Computed values

r²SCAN run on Au2Ag7Sn3 [Amm2], shear strain of +2.4% between the [010] and [100] directions finished: E(ε) − E(0) = -0.113 meV/atom, τ = -0.164 GPa
PET-MAD-S 1.6 (machine-learned potential) run on MgZnTe2 [P-4m2], +1% (001) biaxial strain finished: E(ε) − E(0) = 0.938 meV/atom, mean in-plane stress σ∥ (positive = tensile) = 0.469 GPa
PBE run on orthorhombic perovskite ScAlO3, +2.4% biaxial strain parallel to (001), zero out-of-plane strain finished: E(ε) − E(0) = 15.14 meV/atom, mean in-plane stress σ∥ (positive = tensile) = 10.48 GPa
PET-OMAD-S (machine-learned potential) run on t-ZrO2, +2% [100] uniaxial strain, lateral dimensions fixed finished: E(ε) − E(0) = 4.801 meV/atom, tension-positive uniaxial stress = 6.857 GPa